Simulation summary

With r²SCAN, we obtain for H-decorated O vacancy near the interface of amorphous Al$_{2}$O$_{3}$ on amorphous InGaZnO$_{4}$ (2.0 Å into the amorphous Al2O3 from interface 1) (remark: one site in one model; the defect moves or rebonds away from this site; a lower structure may be missing; the passivant doesn't stay bonded at the defect; binding against interstitial H probably comes from the glass's unlike sites, not an attraction; includes a wider rearrangement of the stack; its depth differs with its charge; not checked against measurements) a binding energy of H relative to interstitial H at 5.2 Å into the amorphous Al$_{2}$O$_{3}$, positive for bound, E$_{F}$ at the a-InGaZnO$_{4}$ midgap of 0.36 eV.